HgZn2S3 [P3m1, No. 156], (11-20) face, film thickness 3.9 Å by GGA-PBEsol => calculated band-gap energy 2.09 eV
Sc4PdAg3 [P4/mmm, No. 123] by optB88-vdW => calculated band-gap energy 0.00 eV